crystal  case  functional  remark  base-10 logarithm of the forward rate constant in s⁻¹ at 250 °C
clean (111) facet of Cu  reaction C2H3O2* → C2H3O* + O* at a full inhibitor layer of acetic acid (bound by AcOH → C2H3O2* + ½ H2; 6.7 per nm²), supercell area of 1.48 nm²  transition-state theory on optB88-vdW//r2SCAN+rVV10  r2SCAN+rVV10 missed its lab check on layers' densities and losses  -9.2